| formula | system | theory | Te 5p share of the extra electron's orbital in the fragmented anion [%] | C 2p share of the extra electron's orbital in the fragmented anion [%] | root-mean-square radius of the extra electron's orbital in the fragmented anion [Å] |
|---|---|---|---|---|---|
| gaseous TeMe(SiH3) | name: methyl(silyl)tellurium | ωB97M-V//ωB97X-D3(BJ) | 88 | 6 | 2.0 |